Simulation summary

Crystal, Symmetry, Functional, K_0 [GPa]
ordered NbW₀.₅Mo₀.₅C₂, "P3m1, #156", PET-OMat-S (machine-learned potential), 311
CoNiAs, F-43m, PET-OMat-S (machine-learned potential), 163
ZnCaO₂, "Pnma, #62", rigid-ion Morse (force field), 124
Zr2TaMoC4, R3m, GGA-PBEsol, 290
CuFrF₃, "I4/mcm, #140", GGA-PBEsol, 33
WTa₂Zr₂C₅, "C2/m, #12", PET-MAD-S 1.6 (machine-learned potential), 252
Au₅Ta, "P4/mmm, #123", GGA-PBEsol, 184
ordered SrTe₂.₅Se₀.₅, "Cmm2, #35", GGA-PBEsol, 35